Calculated properties

## α-Al2O3 (R-3c), C on Al's site next to Y on Al's site, in its lowest form at each charge
r2SCAN results
remark: not checked against measurements
(+1/0) level relative to the valence band maximum: 3.78 eV
pressure dependence of the (+1/0) level above E$_V$, d(E$_T$ − E$_V$)/dP: -11 meV/GPa
pressure derivative of the (+1/0) level depth below the conduction-band minimum: 60 meV/GPa

## cuprite (Cu$_2$O), interstitial H (H$_{i}$), spin state with total moment 0 μB for defect charge +1 and 1 μB for defect charge 0, metastable form of the defect at charge +1
r2SCAN results
remark: this method missed its lab check
(+1/0) level relative to the valence band maximum: 0.07 eV
(+1/0) level's depth below the conduction band minimum: 0.72 eV

## c-In$_2$O$_3$, complex of a missing In atom and a Mg-for-In substitution (v$_{In}$–Mg$_{In}$), lowest formation energy configuration for each q
HSE06 results
remark: the pair may not be bound; its two charges lie on unlike sites or axes; not checked against measurements
(-1/-3) level relative to the valence band maximum: 2.57 eV

## cubic Y$_2$O$_3$, Bi-for-Y substitution (Bi$_{Y}$), Y site type: 6 × O at mean 2.28 Å, spin polarization 0 μB at q = +2 and 1 μB at q = +1
HISS results
remark: one charge is never the lowest (negative U); this method missed its lab check
(+2/+1) level relative to the valence band maximum: 2.59 eV
(+2/+1) level's depth below the conduction band minimum: 3.83 eV

## zinc-blende ZnSe, Sr-for-Zn substitution (Sr$_{Zn}$)
HSE06 results
remark: not converged with the cell's size; the host's gap may be too narrow
(+1/0) level relative to the valence band maximum: 0.19 eV
(+1/0) level's depth below the conduction band minimum: 2.23 eV

## Ge$_4$SeS$_3$ (P$\bar{1}$), Re-for-Ge substitution (Re$_{Ge}$), at the 2i position of the ordered alloy, a site surrounded by 2 S and 1 Se atoms at 2.48 Å on average
r2SCAN+rVV10 with HSE06 band edges results
remark: spin-orbit coupling matters here, and is left out; less sure for a partly filled d or f shell
(+1/0) level relative to the valence band maximum: 0.28 eV
(+1/0) level's depth below the conduction band minimum: 1.34 eV
(0/-1) level relative to the valence band maximum: 0.60 eV
(0/-1) level's depth below the conduction band minimum: 1.02 eV

## intralayer N interstitial in free-standing monolayer InSe
HSE06 results
remark: such values missed their lab check
(+1/0) level relative to the valence band maximum: 0.49 eV
(+1/0) level's depth below the conduction band minimum: 1.78 eV
position of the +1/0 defect transition level relative to E$_{vac}$: -5.95 eV
(0/-1) level relative to the valence band maximum: 1.31 eV
(0/-1) level's depth below the conduction band minimum: 0.96 eV
position of the 0/-1 defect transition level relative to E$_{vac}$: -5.12 eV

## β-Si$_3$N$_4$ (P6$_3$/m), complex of a Ge-for-Si substitution and a Ge-for-Si substitution (Ge$_{Si}$–Ge$_{Si}$), spin state with total moment 1 μB for defect charge -1 and 0 μB for defect charge -2, metastable form of the defect at charge -1
r2SCAN results
remark: it has rearranged away from the named sites; one charge is never the lowest (negative U); this method missed its lab check
(-1/-2) level relative to the valence band maximum: 2.54 eV
(-1/-2) level's depth below the conduction band minimum: 2.45 eV

## monoclinic HfO$_2$ (P2$_1$/c), complex of interstitial N and a Ti-for-Hf substitution (N$_{i}$–Ti$_{Hf}$), spin state with total moment 0 μB for defect charge -1 and 1 μB for defect charge -2, metastable form of the defect at charge -1
DD-r2SCAN results
remark: one charge is never the lowest (negative U)
(-1/-2) level relative to the valence band maximum: 4.34 eV
(-1/-2) level's depth below the conduction band minimum: 2.24 eV

## adsorbed nickel atom on freestanding single-layer MoS$_2$ (2H phase) under a biaxial tensile strain of 4%
r2SCAN+rVV10 + spin-orbit coupling results
remark: such values missed their lab check
(+1/0) level relative to the valence band maximum: -0.22 eV
(+1/0) level's depth below the conduction band minimum: 1.09 eV
position of the +1/0 defect transition level relative to E$_{vac}$: -6.12 eV

## BN (F$\bar{4}$3m), Au-for-B substitution (Au$_{B}$)
r2SCAN with HSE06 band edges results
remark: spin-orbit coupling matters here, and is left out; less sure for a partly filled d or f shell; a charge may not be stable; an unsure finite-size correction; the host's gap may be too narrow
(+2/+1) level relative to the valence band maximum: 0.25 eV
(+2/+1) level's depth below the conduction band minimum: 5.54 eV

## interstitial Pt in a-SiCN:H with 39 at.% H, ground-state site in each structural model, averaged over models
r2SCAN results
remark: not checked against measurements; the glass is a bond-switching model
(+2/0) level relative to the valence band maximum: 0.42 eV
(0/-1) level relative to the valence band maximum: 3.05 eV